DFT results

crystal & symmetry & system & theory & result \\
\hline
Zn2AlNS2 & No. 36 & - & PBEsol & hole conductivity effective mass (directional harmonic mean) 0.539 mₑ \\
MoS2 & No. 187 & at 2 GPa & evGW0@PBEsol & calculated band gap Eg 1.28 eV \\
ordered Mg0.25Cd0.75O & No. 47 & +1.5% biaxial strain in the (001) plane & PBEsol & density of states N(E) averaged over approximately EF ± 0.2 eV 0.093 states/eV per atom; strain energy 3.528 meV/atom; half-trace of the in-plane stress tensor (compression negative) 3.244 GPa \\
Mg3La3Pt2Li & No. 189 & - & PET-OMat-S (machine-learned potential) & formation enthalpy -0.62 eV atom⁻¹ \\
NbZrN2 & No. 187 & on the lattice of HfZrN2 & LDA & calculated band gap Eg 0.00 eV \\
GaFe & No. 221 & - & LDA+SOC & net magnetic moment μ 0.32 μB per atom \\
CaMg3La2Pt4 & C222 & - & N12 & formation enthalpy -0.73 eV atom⁻¹ \\
PbN3Br & P21/m & on the lattice of PbN3Cl & HSE06 & calculated lowest direct band-gap energy E_dir 3.832 eV; median photon energy hν for optical transitions 6.469 eV \\
GeH3Cl & Cmc21 & at 1 GPa & r2SCAN+D3(BJ) & V/N 14.5 A^3/atom \\
FeCu7 & I4/mmm & - & HSEsol & net magnetic moment μ 0.42 μB per atom \\
Ta4AuC2As & P-6m2 & +1.6% biaxial strain in the (0001) plane, other dimensions held & PBEsol & density of states N(E) averaged over approximately EF ± 0.2 eV 0.349 states/eV per atom; strain energy 10.77 meV/atom; half-trace of the in-plane stress tensor (compression negative) 7.525 GPa \\
Cr2GaC MAX phase & - & - & SCAN & density of states N(E) averaged over approximately EF ± 0.2 eV 0.718 states/eV per atom \\
MnFe3 & No. 166 & -1.2% uniaxial strain along [0001] & MEAM (force field) & V/N 11.8 A^3/atom \\
TaIr3 & No. 139 & - & LDA & density of states N(E) averaged over approximately EF ± 0.2 eV 0.562 states/eV per atom \\
BaScTi2O6 & No. 123 & - & r2SCAN & calculated band gap Eg 0.00 eV \\
Cd3MgZn2Se5Te & Cm & +2.25% shear strain between [100] and [010] & mTASK & calculated lowest direct band-gap energy E_dir 2.547 eV \\